{"compound": "a free-standing (111) film of 5 cation layers cut from polar orthorhombic (Pca21) ZrO2", "system": "polar axis c, in-plane lattice relaxed, with areas as cut, bare", "method": "r2SCAN+rVV10", "remark": "not checked against measurements", "mean QTAIM charge of the cations in cation plane 1 from the surface at the positive end of the polarization [e]": 2.64, "mean QTAIM charge of the cations in cation plane 2 from the surface at the positive end of the polarization [e]": 2.68, "mean QTAIM charge of the cations in cation plane 3 from the surface at the positive end of the polarization [e]": 2.68, "mean QTAIM charge of the cations in cation plane 4 from the surface at the positive end of the polarization [e]": 2.68, "mean QTAIM charge of the cations in cation plane 5 from the surface at the positive end of the polarization [e]": 2.65}